{"compound": "La5As4Te", "space_group": "C2/m", "method": "r²SCAN+rVV10", "mean Bader basin volume (La) [Å³]": 23.3, "mean Bader basin volume (As) [Å³]": 36.1, "mean Bader basin volume (Te) [Å³]": 41.1}